Simulation summary

r2SCAN+rVV10 gives the reaction O-H* + HfCl4 → O-HfCl3* + HCl at a full inhibitor layer of butyltrihydroxysilane (bound by Si(nBu)(OH)3 + H* → SiC4H11O2* + H2O; 2.8 per nm²) on amorphous SiO$_2$ surface with an OH density of 4.1 nm⁻² (1.45 nm² cell) (remark: not checked against measurements; one patch of a glass that a learned potential made; the slab has a lower form) a ΔE$_{TS}$ (vs. separated reactants) of -0.36 eV, an energy barrier with respect to the adsorbed state of 1.28 eV, a transition-state destabilization by the inhibitor (positive if raised), inhibited minus uninhibited surface at their respective best sites of 0.37 eV, a reaction energy from the separated reactants to the adsorbed products of -0.48 eV and a reaction energy to the fully separated products, referenced to the separated reactants of -0.24 eV.
HSE06-D3(BJ)//r2SCAN+rVV10 gives the reaction Mo(C6H6)* + H2 → Mo(H2)* + C6H6 (with the co-reactant's H-H bond parted) on amorphous Si3N4 with 4.3 NH2 and 4.3 NH per nm², carrying the product of Mo(C6H6)2 → Mo(C6H6)* + C6H6 (1.16 nm² cell) (remark: not checked against measurements; a higher saddle may lie on the way; a lower path may exist; a structure isn't fully relaxed; its edge-sharing tetrahedra may be unusually reactive; its electronic state is in doubt; one patch of a glass that a learned potential made; the precursor's own reaction is doubtful; the products lie above the transition state; the saddle may be that of another motion; the slab has a lower form) a ΔE$_{TS}$ (vs. separated reactants) of 1.89 eV.